DFT results

[LDA on r2SCAN+rVV10 geometries] nonpolar o-phase (Pbcn) Hf0.5Zr0.5O2 (100) film with 2 layers of metal ions and vacuum on both sides, indexed on a 4.9 × 5.7 × 5.2 Å cell, Hf and Zr in alternate planes, bare (remark: not checked against measurements): relative energy of the parent bulk polymorph, referenced to bulk monoclinic P21/c = 194.4 meV per cation
[r2SCAN-D4//ωB97X-D3(BJ)] gas-phase electron-impact dissociative ionization OAc + e⁻ → O⁺ + CH3CO + 2e⁻, parent molecule: the neutral radical of the acetato ligand (remark: not checked against measurements): thermochemical reaction threshold ΔE(0 K) = 18.41 eV